Computed values

At the RPBE level, C segregated at the Σ5 (310)[001] symmetric tilt grain boundary in bcc W (solute concentration at the boundary of 1 atom/0.79 nm²) (remark: the same calculation in r2SCAN missed its lab check) shows a solute binding energy at the most stable site relative to an interstitial site in bulk W, negative if bound of -2.59 eV.